Calculations on a free-standing (-111) film of 6 cation layers cut from monoclinic (P21/c) HfO2 (bare, doped with 1 Be for Hf and 1 O vacancy per 44 Å² cell, dopants in the outermost cation layer) with PBEsol on r2SCAN+rVV10 geometries (remark: the same calculation in r2SCAN+rVV10 missed its lab check) yield a segregation energy from the film's middle (negative if favorable) of -1.971 eV per Be.